When tellurium(VI) oxide (space group R-3c) (-1.2% biaxial strain parallel to (0001)) is calculated with PBEsol, the strain energy is 1.590 meV atom⁻¹ and the average in-plane stress (tensile positive) is -1.598 GPa.

When KAlSeTe (space group I2<sub>1</sub>2<sub>1</sub>2<sub>1</sub>) (+3.6% [010] uniaxial strain) is calculated with r²SCAN, the strain energy is 5.034 meV atom⁻¹ and the uniaxial normal stress (compression negative) is 1.376 GPa.

When BaScGeF (space group P4/nmm) (-1% biaxial strain parallel to (110)) is calculated with PBEsol, the strain energy is 1.297 meV atom⁻¹ and the average in-plane stress (tensile positive) is -0.861 GPa.

When Ag<sub>8</sub>Al (space group I4/mmm) (-3% biaxial strain parallel to (110)) is calculated with r²SCAN (remark: doubtful), the strain energy is 9.618 meV atom⁻¹.